{"formula": "CsIBr₂(101̄0) surface", "sg": "R3̄m, rhombohedral", "case": "film thickness 14.8 Å", "xc": "DFT-r2SCAN", "ionisation energy [eV]": 6.09}
{"formula": "SrCaGe", "sg": "P-62m", "xc": "DFT-HSE06", "remark": "doubtful: the gap is so narrow that the bands may be inverted", "CBM effective mass [mₑ]": 0.07}
{"formula": "Mg₂NiPdO₆", "sg": "R3, rhombohedral", "xc": "DFT-r2SCAN", "heat of formation [eV/atom]": -1.66}
{"formula": "SrFeN₂", "sg": "P2₁/c, monoclinic", "xc": "PET-OMat-S (machine-learned potential)", "Hill shear modulus [GPa]": 28.65, "modulus of elasticity (Hill average) [GPa]": 77.62, "Poisson's ratio (Hill)": 0.354, "v_L (polycrystal) [km s⁻¹]": 5.088, "v_t (polycrystal) [km s⁻¹]": 2.416, "Debye temperature (elastic) [K]": 331.8}
{"formula": "Y6SiC2I6", "sg": "C2/m", "xc": "SevenNet-l3i5 (machine-learned potential)", "remark": "doubtful: it includes the strain energy of another functional's geometry", "enthalpy of mixing ΔH_mix from the R3̄m end members Y₂CI₂ and Y₂SiI₂ [meV per atom]": 25.16}
{"formula": "HfTaMn2", "sg": "P4/mmm", "case": "(110) surface, 4.3 Å film", "xc": "DFT-PBEsol", "magnetic moment [Bohr magnetons per atom]": 0.67}
{"formula": "YAlC", "sg": "Cmcm", "case": "Ge substituting for Al, 1 in 12", "xc": "DFT-HSE06", "electronic DOS in a window of about ±0.4 eV centered on the Fermi energy [states/eV per atom]": 0.150}
{"formula": "FeAl", "sg": "Imma, orthorhombic", "case": "neutral Fe on the Al site, 36-atom supercell", "xc": "DFT-PBEsol", "mean radial shift ⟨Δr⟩ of the defect's first neighbours (negative if inward) [Å]": -0.027, "maximum change in position of a host atom [Å]": 0.091}
{"formula": "MgIr₄Zn₂Ga", "sg": "P4/mmm, tetragonal", "case": "neutral Zn vacancy (site 2 of 2), 32-atom supercell", "xc": "DFT-r2SCAN", "mean radial shift ⟨Δr⟩ of the defect's first neighbours (negative if inward) [Å]": -0.007, "maximum change in position of a host atom [Å]": 0.054}
{"formula": "Ca3Zn2Si4", "sg": "C2/m", "case": "(010) surface, 6.1 Å film", "xc": "DFT (LDA)", "remark": "doubtful: the cell's symmetry or starting geometry may have kept it from a lower structure", "vacuum work function [eV]": 3.97}
{"formula": "VW₃Cr₂B₄", "sg": "C2, monoclinic", "case": "neutral B vacancy (site 1 of 3), 30-atom host supercell, chemical potentials taken from the elemental phases", "xc": "DFT-PBEsol", "remark": "doubtful: it relaxed to a cell whose proportions differ from the given one's by over 8%", "formation energy [eV]": 1.74}
{"formula": "Cr₆AlP", "sg": "Pm3̄, cubic", "case": "substitutional Bi impurity at the P site, site fraction 1/4", "xc": "MS-PBEl", "electronic DOS in a window of about ±0.4 eV centered on the Fermi energy [states/eV per atom]": 0.706}